Calculated properties

Crystal; Space group; System; Theory; Remark; Result
AgCrO3F; C2/m; atomically thin sheet, 1L nanosheet; HSEsol; doubtful; electron effective mass 4.50 electron masses
Ti2WPd3Ge3; Amm2; neutral Pd vacancy (site 1 of 2), 36-atom cell, from the pure elements; DFT-PBEsol; -; formation energy 1.4 eV
Ti2STe3; Pm; atomically thin sheet, 2L; r²SCAN+rVV10; -; cleavage energy 0.3 J/m²
InSe2; -; V(Se)^{×} (next to 3 In) in a sheet, 24-atom host supercell; MS0; -; "net spin moment of the cell 2 μB; largest spin moment on one atom 0.257 μB"
LaRh6Ge4; P-6m2; neutral N interstitial, 33-atom cell; DFT-HSE06; -; density of states within about 0.4 eV of the Fermi level 0.293 states/eV per atom
Mg6PtAg2 (10-10) surface; P-3m1; film 16.2 angstroms in thickness; DFT-HSE06; doubtful: the cells may differ in a second way, such as a distortion that only some of them made, so their differences needn't come from the stated change; density of states within about 0.2 eV of the Fermi level 0.345 states/eV per atom
KRbSn2SO2; C2/m; -; DFT (LDA); -; calculated band gap 0.5 eV
Fe5O8 (100) surface; C2/m; film 4.8 angstroms in thickness; DFT-PBEsol; doubtful; surface energy 0.9 J/m²
Mg3ZnAl3Ge2; P31m; Zn(Al)^{×}, 27-atom host supercell; EV93; -; density of states within about 0.4 eV of the Fermi level 0.284 states/eV per atom
YScAs2O8; I-4m2; V(As)^{×} (site 1 of 2), 36-atom host supercell; DFT-HSE06; -; "calculated widest gap near the Fermi level 2.165 eV; calculated gap between filled and empty levels 0.254 eV; net spin moment of the cell 5 μB; largest spin moment on one atom 0.964 μB"
Ti5Ni6Al; Immm; -; DFT-r2SCAN; -; formation energy -0.4 eV per atom
RuAl2; I4/mmm; (101) surface, 14.6 Å film; rMGGAC; -; work function 4.4 eV
PbHg4Se5; Imm2; -; DFT-PBEsol; -; hole mass (harmonic mean over directions) 1.704 m_e
WMo2S5Te; P3m1; W(Mo)^{×} (next to 3 S and 3 Te), supercell size: 36 atoms, reference: pure elements; r²SCAN+rVV10; -; formation energy 0.5 eV
MgPt2Si2 (010) surface; C2/m; film 3.4 angstroms in thickness; WC; -; calculated band gap 0.0 eV
Y2Ge3; Immm; -; DFT-PBEsol; -; volume 21 Å³ per atom
SrNi2Ga2 (100) surface; P4/nmm; film 8.4 angstroms in thickness; DFT-PBEsol; -; surface energy 1.1 J/m²
W2As3; C2/m; Li(W) (6-fold site), 1 in every 12 substituted; HSE03; -; density of states within about 0.4 eV of the Fermi level 0.287 states/eV per atom
Ca2MgPt4Ge3; C222; Au(Pt) (site 2 of 3), 1 in every 12 substituted; PET-OMat-S (machine-learned potential); doubtful; substitution energy 1.0 eV
LiMgPdSn (110) surface; F-43m; film 9.1 angstroms in thickness; DFT (LDA); doubtful: it includes the strain energy of another functional's geometry; surface energy 1.0 J/m²
1T-niobium(IV) sulfide; -; Sb(S), 1 in every 18 substituted; SCAN+rVV10; -; density of states within about 0.4 eV of the Fermi level 0.467 states/eV per atom
ScTi2PtN; I4/mcm; V(Sc)^{×}, 30-atom host supercell; r²SCAN+SOC; -; density of states within about 0.4 eV of the Fermi level 0.590 states/eV per atom
LaAg2Al2 (100) surface; I4/mmm; film 6.7 angstroms in thickness; DFT-PBEsol; -; work function 3.7 eV
InBi; P4/nmm; (100) surface, 7.3 Å film; r²SCAN+D3(BJ); doubtful; work function 4.1 eV